DFT results

| Compound | measured | Functional | Average electron effective mass [m_e] |
|---|---|---|---|
| 27R-silicon carbide | SiC (alpha, wurtzite, P63mc): electron mass = 0.6 m_e (300 K) | DFT-PBEsol | 0.38 |